DFT results

With r²SCAN+rVV10, we obtain for a single Cu adatom at a close-packed step of Nb(110) (remark: this method missed its lab check on barriers; the program warned about an electronic state; the slab's magnetism may be an artefact) an activation energy for adatom hopping on the upper terrace of 0.287 eV, a hop barrier for an adatom attached at the step's foot, moving along the step of 0.343 eV, a step-edge crossing barrier for a downward hop, referenced to the adatom at the upper edge of 0.649 eV and a push-out barrier for step descent, from the upper edge of 0.708 eV.

Calculations on the reaction Ru(CH2CHCH2)2(cod)* → Ru(CH2CHCH2)(CH2CHCH)(cod)* + H* on Ru(0001) precovered with 7.5 O per nm² (1.59 nm² cell, cod: 1,5-cyclooctadiene) with harmonic transition-state theory on r²SCAN+rVV10//rev-vdW-DF2 (remark: the same calculation in rev-vdW-DF2 missed its lab check on clean surfaces' barriers; may be too fast, as any rise to the separated fragments isn't counted) yield a log10 of the forward rate constant in s⁻¹ at 200 °C of 5.9, a log10 of the forward rate constant in s⁻¹ at 300 °C of 7.1 and a log10 of the forward rate constant in s⁻¹ at 400 °C of 7.9.

Calculations on the Rh(110)/ZrO2(100)/Rh(110) heterostructure in short circuit with ZrO2 in the P42/nmc phase (8 cation planes thick, clamped to the polar phase's lattice, pseudocubic indices, fourfold axis in the plane along the polar phase's long axis, fcc Rh strained to fit the film, abrupt single-domain model, planes counted from an interface, mean of both sides) with r²SCAN+rVV10 (remark: not checked against measurements) yield a PDOS of cation plane 1 at the Fermi level of 0.0755 per eV per cation, a PDOS of cation plane 2 at the Fermi level of 0.0036 per eV per cation, a PDOS of cation plane 3 at the Fermi level of 0.00030 per eV per cation and a PDOS of cation plane 4 at the Fermi level of 2.6e-05 per eV per cation.

Calculations on interstitial O atom in the vicinity of the a-HfO2/a-InGa3Zn2O8 interface (5.9 Å into the amorphous InGa3Zn2O8 from interface 1, bonded to 1 Ga + 1 O + 1 Zn at charge 0, bonded to 3 Ga at charge -2) with r2SCAN (remark: one site in one model; the glass itself may hold the carrier; includes a wider rearrangement of the stack; not converged with the cell's size; its depth differs with its charge; the same calculation in HSE06 missed its lab check) yield a 0/-2 trap level above the valence band edge of amorphous InGa3Zn2O8 of 0.84 eV.

Calculations on the Ru_Mo + O_i defect complex in molybdenum (Mo) (No. 229) (supercell: 108 sites, separation: 1.96 Å, shared host neighbors: none, Mo neighbors of O: 4) with r2SCAN yield a change in total relaxation volume on association of the two defects of -0.1 Å³, a maximum host-atom displacement of 0.31 angstrom, a partial charge on ruthenium from Bader analysis of -0.56 e, a d_min(Ru-Mo) of 2.49 angstrom, an offset Δr(Ru) from the lattice site of 0.43 angstrom and a partial charge on oxygen from Bader analysis of -1.21 e.

Calculations on a pair made of silicon-site titanium and the hydrogen interstitial in 4H-silicon carbide (4H polytype, charge 0, spin 1/2, on the quasi-cubic site of Si, about Cs symmetry, nucleus: Si with 4 C at 1.88 to 1.91 Å, 3.39 Å from the atom with the most spin) with DD-PBE0 on HSE06 geometries (remark: this charge is never the stable one) yield a local spin population from Voronoi analysis of 0.019 electrons.

Calculations on aluminum-site platinum in corundum (alumina) (net magnetization 1 μB (q = -2), 0 μB (q = -3)) with HISS (remark: one charge is never the lowest (negative U)) yield a ΔQ in the one-dimensional configuration coordinate diagram (-2/-3) of 5.22 amu^½ Å and a largest single-atom relaxation between charge states -2 and -3 of 0.34 angstrom.

Calculations on the aqueous half-reaction [AsO3(C6H5O2)]²⁻ + 2 H⁺ + 2 e⁻ ⇌ [AsO(C6H4O2)(OH)]²⁻ + H2O (ligand, in any protonation state: catecholate) with r²SCAN-D4/SMD//B3LYP-D4 with no outer waters (remark: the same calculation in ωB97M-V/SMD missed its lab check; the method's mean absolute error on like measurements is 0.26 V) yield a standard redox potential (vs. SHE) of 0.19 V.

With HISS + one-dimensional multiphonon theory with HSE06 coupling, we obtain for a vacancy of Ga next to interstitial H in beta-Ga2O3 (C2/m) (on the Ga site with 4 O neighbours at a mean 1.84 Å, net spin 2 μB at charge +2 and 1 μB at charge +1) (remark: the same atoms are lower as another defect; the carrier changes its orbital on the way; one vibration describes it poorly; the host also self-traps holes; from an extrapolated curve; the repulsion is overstated; such values missed their lab check badly, and real capture can be far faster) a direct nonradiative multiphonon hole capture cross section at T = 300 K, initial charge state +1 of 5.1e-20 cm².

Calculations on the reaction HI* → H* + I* on Al/Co-terminated CoAl(110) precovered with 3.3 I per nm² (0.91 nm² cell) with r²SCAN+rVV10//rev-vdW-DF2 (remark: the same calculation in rev-vdW-DF2 missed its lab check on clean surfaces' barriers; any barrier to entering the layer is left out; the saddle is mainly another motion than the bond's breaking; the slab's lower magnetic state isn't used) yield a transition-state energy referenced to the vapor-phase reactant of -0.90 eV.

With r2SCAN, we obtain for Ni on the Al site at the Σ3 (111)[1-10] symmetric tilt grain boundary of CsCl-type RuAl (3.24 solute atoms/nm²) a closest Ni-Ru approach of 2.47 angstrom, a closest Ni-Al approach of 3.00 angstrom, a Bader charge on the nickel solute of 0.04 e, a solute-induced expansion normal to the boundary (relative to the clean boundary) of -0.06 angstrom and a magnetic moment of the Ni impurity of 0.17 μB.

Calculations on interstitial aluminum in AlAu (No. 11) (lattice parameter β = 92 deg) with PBEsol (remark: the same calculation in r2SCAN missed its lab check on diffusion in compounds; a lower path may exist; the path runs obliquely to this direction) yield an activation energy for migration across (001) of 0.83 eV and an E_a for diffusion across (001) (formation + migration), stoichiometric crystal at 300 °C of 2.80 eV.

With r2SCAN, we obtain for Li-doped Σ3 (111)[1-10] symmetric tilt grain boundary of fcc Cu (substituting for Cu on the boundary plane, one solute atom per 0.66 nm²) (remark: this method missed its lab check) a segregation energy ΔE_seg from a bulk Cu substitutional site (negative if bound) of -0.01 eV.

With r²SCAN+rVV10, we obtain for the antipolar Pbca phase of ZrO2 with Ga substituted on 12.5% of the cation sites and 3.12% of the O sites vacant for charge compensation (film constrained in plane to the (001) net of the polar phase, biaxially strained by 0%, own lowest-energy orientation, alloy modeled by one Zr28Ga4O62 SQS) (remark: not checked against measurements) a shortest pseudocubic lattice parameter of 5.040 angstrom, an intermediate pseudocubic lattice parameter of 5.043 angstrom and a max(a_pc, b_pc, c_pc) of 5.262 angstrom.

With r²SCAN with half a core hole, we obtain for an O atom (neighbours In at 2.04 Å (which has 5 O), In at 2.07 Å (4 O), In at 2.25 Å (4 O); 3.54 Å from the defect) at an O vacancy (charge 0; the missing O was bonded to 2 In and 1 Ga; nearest metals In at 1.8 Å, In at 2.3 Å, Ga at 2.6 Å, Ga at 3.0 Å and Ga at 3.3 Å) in a-In–Ga–Zn–O with cation ratio In:Ga:Zn = 3:2:1 (remark: such values missed their lab check; a learned potential made the glass; it may ionize in a larger cell) an E_onset(with defect) − E_onset(without defect) for the same atom's O K-edge absorption of -1.06 eV and an O K-edge absorption centroid shift relative to the same atom without the defect of -0.16 eV.

With rev-vdW-DF2, we obtain for an ordered monolayer of the amine C10H6F17N (R-NH2 → RNH2*, R = 1H,1H,2H,2H-perfluorodecyl) on clean tantalum (110) surface (3.26 × 10¹⁴ molecules/cm², 1 per cell) (remark: this kind of calculation missed its lab check) a height of the monolayer's topmost atom above that of the uncoated surface, excluding hydrogen atoms of 14.4 angstrom.

Calculations on a C atom (bonded to 3 H and C; one of 2 alike) of intact adsorbed iPrOH on fluorinated anatase TiO2 (101) with 5.2 terminal F per nm² plus 5.2 bridging F per nm² (surface concentration Γ = 0.86 nm⁻²) with PBEsol ΔSCF on r²SCAN+rVV10 geometries (remark: its lab check passed, but had no case like this) yield a C 1s binding energy (referenced to the vacuum level of the adsorbate-free surface, calibrated to one measured line) of 290.94 eV.

With r2SCAN, we obtain for an O atom (bonded to 1 In and 2 Zn; 4.00 Å from the defect) at an O vacancy with one H 3.6 Å away (charge -1; as H on metal; the missing O was bonded to 1 In, 2 Ga and 1 Zn; the metals nearest to the vacant site are Ga at 1.3 Å, In at 1.7 Å, Zn at 2.7 Å, Ga at 3.1 Å and Zn at 3.3 Å) in a-In–Ga–Zn–O with cation ratio In:Ga:Zn = 2:1:3 (remark: such values missed their lab check; a learned potential made the glass; metals trap two of the electrons, and in HSE06 such forms are almost never as stable as charge +1) a NQCC C_Q for ¹⁷O of 5.12 MHz and an asymmetry parameter η of the electric field gradient tensor of 0.34.

Calculations on diffusion of the Si vacancy along the coincidence interface of Si-terminated NiSi2(111) with O-terminated α-quartz SiO2(0001) (7:4 surface unit cells, twist angle 19.1°, in-plane strain in SiO2 of 2.4% and 2.4%) with RPBE (remark: the same calculation in r2SCAN missed its lab check; an idealized interface) yield a segregation energy of the defect from the NiSi2 lattice interior (negative = trapped at the boundary) of -0.14 eV.

Calculations on a neutral Al atom on In's site in clean (110)-oriented InP surface (1.47 nm² supercell) with r²SCAN+rVV10 yield a Bader charge of Al in the top atomic layer of 2.07 e, a Bader charge of the Al atom in the second atomic layer of 2.18 e, a third-layer Al Bader charge of 2.19 e, a net atomic charge of Al from Bader analysis, fourth atomic layer of 2.19 e and a q(Al) from Bader partitioning, layer 6 of 2.19 e.

Calculations on Pca2₁ HfO2 with Si on 6.25% and Sn on 6.25% of the cation sites (cell and ions relaxed to zero stress, single Hf28Si2Sn2O64 SQS cell, single-domain state, 1 along the long axis, 3 along P measured from the fluorite phase) with r²SCAN+rVV10 (remark: not checked against measurements; the polar phase is strongly distorted) yield a d33,f of a substrate-clamped film along the c axis of -8.14 pm/V.

Calculations on a surface Ga atom (bonded to 3 N, and to N of the adsorbate; level with the adsorbate-free surface's top heavy atom) beside intact adsorbed SiH3(NiPr2) on clean (10-10) surface of GaN (surface concentration Γ = 1.01 nm⁻²) with HSE06 ΔSCF on r²SCAN+rVV10 geometries (remark: its lab check passed, but had no case like this; its calibration, in a metal, may not carry over; at best metastable, as a reacted form is lower) yield a Ga 2p3/2 binding energy (referenced to the vacuum level of the adsorbate-free surface, calibrated to one measured line) of 1121.99 eV.

With r²SCAN-D4/SMD//B3LYP-D4, we obtain for the aqueous oxidation of the Si-H bond of Si-H at a corner of a ten-atom cage cut from silicon and capped with H, as on a (111) face (a cluster model of silicon) by H2O2 with HCl (3 further explicit waters, etchant at 1 mol/L, its parts already together, one-step oxidation) (remark: this method missed its lab check) a Gibbs free energy of the reactant complex relative to the separated reactants at 25 °C of 35.0 kJ mol⁻¹, a G(TS) − G(separated reactants) at 25 °C for the step that forms Si–O and H–O, breaks Si–H and O–O and transfers 2 H of 81.0 kJ mol⁻¹ and a relative free energy of the product complex (PC) at 25 °C, with the sum of the isolated reactants set to zero of -392.5 kJ mol⁻¹.

With PBE0-D3(BJ)/SMD//B3LYP-D4, we obtain for the aqueous reaction H4F2N2Si2 (SMILES F[Si]1(F)N[SiH2]N1) + H3PO4 → SiF2(NHSiH2NH2)(OP(O)(OH)2) (undissociated solutes at 1 mol L⁻¹ in pure water, no explicit solvent molecules) (remark: checked against only a few measurements) a Δ_rG(25 °C) of -115.4 kJ mol⁻¹.